First-principles data

1. orthorhombic BeZn₂O₃ (100) surface in Imm2: r2SCAN+rVV10 ionization potential 6.31 eV
2. Heusler BiPd₂Y: DFT-r2SCAN volume 20.5 Å³ per atom